First-principles data

Task: estimate the r2SCAN meta-GGA result for CrNi₂Pt₃ (Cmmm).
Answer: E_f -0.23 eV atom⁻¹

Task: estimate the r2SCAN meta-GGA result for B₈O (P2₁/m).
Answer: E_f -0.57 eV atom⁻¹

Task: estimate the r2SCAN meta-GGA result for Ag₆In₂Al (C2/c).
Answer: E_f 0.01 eV atom⁻¹

Q: What does r2SCAN meta-GGA give for HfNb₂Si (Cmcm)?
A: The E_f is -0.50 eV atom⁻¹.